First-principles data

PBE+D3(BJ) gives a neutral Bi-on-Pd antisite in Bi2Pd [I4/mmm] (27-atom cell) a density of states within about 0.4 eV of the Fermi level of 0.436 states/eV per atom.
PET-OMAD-S (machine-learned potential) gives the (11-20) surface of wurtzite MgTe [P63mc] (9.1 Å film) a surface energy of 0.3 J/m².
LDA gives the (100) surface of ScBSe3 [I-4m2] (5.4 Å film) (remark: doubtful: it includes the strain energy of another functional's geometry) a surface energy of 0.9 J/m².
PET-OMAD-S (machine-learned potential) predicts that AlInB3N5 [Cm] has a shear modulus (Hill average) of 145.2 GPa, a Young's modulus (Hill average) of 366.9 GPa, a highest zone-centre vibration of the computed cell of 983.0 cm⁻¹, an energy of mixing from Al2B3N5 and In2B3N5 in the Imm2 structure of 19.39 meV/atom, a Poisson's ratio (Hill average) of 0.263 and a longitudinal speed of sound in a polycrystal of 9.551 km/s.
r2SCAN gives the (100) Co2LaB2 surface [I4/mmm] (slab thickness = 3.6 Å) a density of states within about 0.2 eV of the Fermi level of 0.438 states/eV per atom.
PBEsol gives a slab cut parallel to the (001) plane of cobalt monosilicide (CoSi) (about 9 Å thick, with nickel in place of the outermost cobalt) a density of states within about 0.2 eV of the Fermi level of 0.469 states/eV per atom.
WC gives a neutral N-site vacancy (V_N) (site 3 of 3) in AlGa2N3 [Cmc21] (supercell size: 24 atoms, reference: pure elements) (remark: doubtful: it includes the strain energy of another functional's geometry) a defect formation energy of 4.4 eV.
HSE06@PBE predicts that the (100) surface of In2GaP3 [Imm2] (4.0 Å film) has a theoretical smallest direct gap of 2.546 eV.
WC predicts that the (0001) hexagonal lanthanum oxide surface [P-3m1] (slab thickness = 18.1 Å) has an electron affinity of 1.5 eV. In experiments on La2O3 (P-3m1), the electron affinity is 1.9 eV.
PW91 predicts that PbCdSe2 [R-3m] has a theoretical smallest direct gap of 0.688 eV.
MACE-MPA-0 (machine-learned potential) predicts that the (110) Co4Fe surface [I4/mmm] (slab thickness = 5.2 Å) has a surface energy of 2.4 J/m².
MACE-MPA-0 (machine-learned potential) predicts that the (100) Ga3NSb2 surface [I-4m2] (slab thickness = 3.9 Å) has a surface energy of 0.3 J/m².